At the PBEsol level, BaMoWO6 [P312, no. 149] shows a density of states within about 0.4 eV of the Fermi level of 0.386 states/eV per atom, a spin polarisation near the Fermi level of 78.52 % and a largest spin moment on one atom of 1.402 μB.

According to PBEsol, Zn-site Al (site 1 of 3) in RhPd4Zn5 [P4/mmm, no. 123] (sublattice concentration 1/20) has a density of states within about 0.4 eV of the Fermi level of 0.290 states/eV per atom.

According to r²SCAN, a neutral vacant F site (site 2 of 2) in Fr2KCdF6 [I4/m, no. 87] (30 atoms/cell) (remark: doubtful: a label or description may not fit the structure that was computed) has a density of states within about 0.4 eV of the Fermi level of 0.514 states/eV per atom.

At the r²SCAN+SOC level, Ir-site Pt in IrGe4 [P3_121, no. 152] (sublattice concentration 1/6) shows a density of states within about 0.4 eV of the Fermi level of 0.197 states/eV per atom.